At the mTASK level, a (010)-oriented surface of Cd3Se2Te (space group No. 43) (6.6 Å film) shows an ionisation energy of 5.71 eV.
At the GGA-PBEsol level, a (010)-oriented surface of Cs2Cd2SPo2 (space group No. 12) (4.7 Å film) shows an ionisation energy of 4.60 eV.
At the HSE06 hybrid DFT level, a film, in (010) orientation, of Cs4RuO4 (about 13 Å thick (on the ordered crystal's own axes)) shows an ionisation energy of 3.99 eV.
At the HSE06 hybrid DFT level, the (0001) surface of AlP3 (space group R-3m) (9.1 Å film) shows an ionisation energy of 6.06 eV.
At the optB88-vdW level, a 2D sheet of ZrSnPtS6 (space group No. 8) (1 layer) shows an ionisation energy of 6.71 eV.
According to GGA-PBEsol, the (10-11) surface of Ce2N2Se (space group P-3m1) (9.1 Å film) has an ionisation energy of 2.70 eV.
At the r2SCAN meta-GGA level, a (11-20)-oriented surface of Al3BN2P2 (space group No. 156) (4.9 Å film) shows an ionisation energy of 5.49 eV.
According to DFT-LDA, the (001) surface of Ba5Sb4 (space group Cmce) (18.0 Å film) has an ionisation energy of 2.05 eV.
According to GGA-PBEsol, a (100)-oriented surface of PbSn4SeTe4 (space group No. 139) (4.4 Å film) has an ionisation energy of 4.60 eV.
According to HSE06 hybrid DFT, the (100) surface of InAl4P5 (space group I-4) (17.5 Å film) has an ionisation energy of 5.46 eV.
According to r2SCAN meta-GGA, a (010)-oriented surface of Rb2CaZn2Se4 (space group No. 12) (6.2 Å film) has an ionisation energy of 3.64 eV.
At the HSE06 hybrid DFT level, a (11-20)-oriented surface of CaAuAs (space group No. 186) (11.0 Å film) shows an ionisation energy of 4.20 eV.
According to r2SCAN meta-GGA, the (110) surface of Cd2SPo (space group I-42d) (6.7 Å film) has an ionisation energy of 5.43 eV.
At the DFT-LDA level, a sheet of Zr3S2Se4 (space group C2/m) (2 layers) shows an ionisation energy of 5.95 eV.
At the rVV10 level, the (110) surface of RbKS (space group Pnma) (10.6 Å film) shows an ionisation energy of 3.22 eV.
According to HSE06 hybrid DFT, the (110) surface of BaCa3Ge2 (space group Pmc21) (8.6 Å film) has an ionisation energy of 2.53 eV.
According to rVV10, a 2D sheet of W2Mo3S10 (space group No. 8) (1 layer) has an ionisation energy of 5.99 eV.
At the HSEsol level, a (11-20)-oriented surface of AuCoS2 (space group No. 194) (6.6 Å film) shows an ionisation energy of 5.97 eV.
At the HSE03 level, a 2D sheet of Hf5SSe8Te (space group No. 8) (1 layer) shows an ionisation energy of 5.85 eV.
At the GGA-PBEsol level, the (100) surface of MgCdSSe (space group Pmn21) (4.2 Å film) shows an ionisation energy of 6.27 eV.
According to DFT-LDA, a (001)-oriented surface of Ca2WO5 (space group No. 5) (21.5 Å film) has an ionisation energy of 5.60 eV.
At the r2SCAN meta-GGA level, a (010)-oriented surface of InGa4P4As (space group No. 8) (7.9 Å film) shows an ionisation energy of 5.50 eV.
According to HSE06 hybrid DFT, a (11-20)-oriented surface of CdZn2S2Se (space group No. 160) (5.9 Å film) has an ionisation energy of 6.55 eV.
At the HSE06 hybrid DFT level, the (100) surface of Ag2GeSTe2 (space group Cmc21) (19.5 Å film) shows an ionisation energy of 5.38 eV.
At the DFT-LDA level, a 2D sheet of In2TeSe (space group No. 186) (1 layer) (remark: doubtful) shows an ionisation energy of 5.77 eV.
At the HSE06 hybrid DFT level, a (10-11)-oriented surface of CaTiO3 (space group No. 148) (17.4 Å film) shows an ionisation energy of 5.94 eV.
At the GGA-PBEsol level, a (100)-oriented surface of Cs2NiBr5 (space group No. 107) (7.5 Å film) shows an ionisation energy of 5.77 eV.
According to mBEEF, a (110)-oriented surface of CsRb4Br5 (space group No. 139) (6.9 Å film) has an ionisation energy of 6.20 eV.
At the TM level, a (110)-oriented surface of GaAlNAs (space group No. 17) (3.6 Å film) shows an ionisation energy of 5.56 eV.
At the GGA-PBEsol level, a (100)-oriented surface of Cd3SSeTe (space group No. 44) (4.4 Å film) shows an ionisation energy of 5.36 eV.
According to TASK, a 2D sheet of InRhBr6 (space group No. 5) (1 layer) has an ionisation energy of 6.88 eV.
At the r²SCAN+D3(BJ) level, a sheet of gray As (space group R-3m) (2 layers) shows an ionisation energy of 5.23 eV.